DFT results

Q: What does r2SCAN0 give for ZrTi₃Ni₄In₂Sb₂ in C2?
A: The calculated electronic band gap is 1.25 eV.